Computed values

According to HSE06 hybrid DFT, a vacancy of O next to a vacancy of O in HfZrO4 (space group Pc) (on the O site with 2 Hf + 1 Zr neighbours at a mean 2.11 Å and the O site with 2 Hf + 2 Zr neighbours at a mean 2.19 Å, net spin 0 μB at charge +2 and 1 μB at charge +1) (remark: from an extrapolated curve; such barriers missed their lab check, and real ones can be far lower) has a classical barrier to electron trapping by the defect in charge state +2, from configuration-coordinate curves of 0.09 eV.